crystal & space group & system & theory & result \\
\hline
Zr₄VCN₄ & Cm & tin replacing zirconium (Sn_Zr) (site 4 of 4), 1 of 12 replaced & HSE & ΔE_sub 6.79 eV \\
MgCu2SiSSe3 & Cm & (010) surface, 11.9 Å film & HSE & surface energy per unit area 0.51 J/m2 \\